DFT results

| compound | theory | remark | isotropic pressure [GPa] |
|---|---|---|---|
| amorphous C-Si (46 at.% Si, balance C, density 2.572 g/cm³) | r2SCAN+rVV10 | a learned potential made the glass; the glass is under strong stress | -12.4 |
| amorphous silicon-carbon-nitrogen-hydrogen (27 at.% Si, 48 at.% C, 10 at.% N and 15 at.% H, density 2.221 g/cm³) | r2SCAN+rVV10 | a learned potential made the glass | -2.2 |